Calculated properties

first transition state in the aqueous cleavage of the Si-C bond of Si(OH)F2-CH2SiH3 (a cluster model of SiC or SiCO) by H3PO4, 3 further explicit waters, etchant at 1 mol/L, associative path; at this point: Si-O forms by ωB97M-V/SMD//B3LYP-D4 → Si-C Wiberg bond order (bond to the leaving group) 0.78, intrinsic atomic orbital charge on the central Si 1.89 e, intrinsic atomic orbital charge on the leaving C -1.13 e, Si-O Wiberg bond order (forming bond) 0.25
intermediate in the aqueous oxidation of the Si-C bond of Si(OSiH3)(OH)2-CH3 (a cluster model of a low-k organosilicate) by H2SO5, 3 further explicit waters, etchant at 1 mol/L, its parts already together, multistep oxidation; at this point: adduct by ωB97M-V/SMD//B3LYP-D4 → Si-C Wiberg bond order (bond to the leaving group) 0.79, intrinsic atomic orbital charge on the central Si 1.78 e, intrinsic atomic orbital charge on the leaving C -0.92 e
second intermediate in the aqueous cleavage of the Si-C bond of SiF3-C6H5 (a cluster model of a low-k film, as made or after a plasma) by F⁻, 3 further explicit waters, etchant at 1 mol/L, associative path; at this point: adduct by ωB97M-V/SMD//B3LYP-D4 → Si-C Wiberg bond order (bond to the leaving group) 0.67, intrinsic atomic orbital charge on the central Si 1.89 e, intrinsic atomic orbital charge on the leaving C -0.41 e, Si-O Wiberg bond order (new bond) 0.33
intermediate in the aqueous cleavage of the Si-C bond of Si(OH)2F-CH2SiH3 (a cluster model of SiC or SiCO) by water (helped by ethylenediamine), 3 further explicit waters, etchant at 1 mol/L, associative path; at this point: adduct by ωB97M-V/SMD//B3LYP-D4 → Si-C Wiberg bond order (bond to the leaving group) 0.71, intrinsic atomic orbital charge on the central Si 1.81 e, intrinsic atomic orbital charge on the leaving C -1.12 e
the first intermediate in the aqueous cleavage of the Si-C bond of SiF3-C2H5 (a cluster model of a low-k film, as made or after a plasma) by HF2⁻, 3 further explicit waters, etchant at 1 mol/L, associative path; at this point: adduct by ωB97M-V/SMD//B3LYP-D4 → Si-C Wiberg bond order (bond to the leaving group) 0.77, intrinsic atomic orbital charge on the central Si 1.95 e, intrinsic atomic orbital charge on the leaving C -0.74 e
the first transition state in the aqueous cleavage of the Si-C bond of Si(OSiH3)(OH)2-CH3 (a cluster model of a low-k organosilicate) by NH2O⁻, 3 further explicit waters, etchant at 1 mol/L, associative path; at this point: Si-O forms by ωB97M-V/SMD//B3LYP-D4 → Si-C Wiberg bond order (bond to the leaving group) 0.78, intrinsic atomic orbital charge on the central Si 1.77 e, intrinsic atomic orbital charge on the leaving C -0.92 e, Si-O Wiberg bond order (forming bond) 0.24
first transition state in the aqueous cleavage of the Si-C bond of Si(OH)3-CH3 (a cluster model of a low-k organosilicate) by acid hydrolysis with H3O⁺, 2 further explicit waters, etchant at 1 mol/L, dissociative path; at this point: Si-C breaks and H transfer by ωB97M-V/SMD//B3LYP-D4 → Si-C Wiberg bond order (bond to the leaving group) 0.44, intrinsic atomic orbital charge on the central Si 1.94 e, intrinsic atomic orbital charge on the leaving C -0.92 e
the second transition state in the aqueous oxidation of the Si-C bond of Si(OSiH3)(OH)2-CH3 (a cluster model of a low-k organosilicate) by peracetic acid, 3 further explicit waters, etchant at 1 mol/L, multistep oxidation; at this point: C-O forms, Si-C breaks, O-O breaks and 3 H transfers by ωB97M-V/SMD//B3LYP-D4 (remark: probably too high, as this functional overestimates saddles with a long O-O bond) → Si-C Wiberg bond order (bond to the leaving group) 0.49, intrinsic atomic orbital charge on the central Si 1.83 e, intrinsic atomic orbital charge on the leaving C -0.76 e
second intermediate in the aqueous cleavage of the Si-C bond of SiF3-CH2CH2SiH3 (a cluster model of SiC or SiCO) by HF2⁻, 3 further explicit waters, etchant at 1 mol/L, associative path; at this point: adduct by ωB97M-V/SMD//B3LYP-D4 → Si-C Wiberg bond order (bond to the leaving group) 0.68, intrinsic atomic orbital charge on the central Si 1.90 e, intrinsic atomic orbital charge on the leaving C -0.71 e